r2SCAN+rVV10 run on tetragonal La2Ir2Si2I (I4/mmm, No. 139) finished: E_form = -1.2 eV/atom
r²SCAN run on tetragonal InTiNbO6 (P42nm, No. 102) finished: E_form = -2.7 eV/atom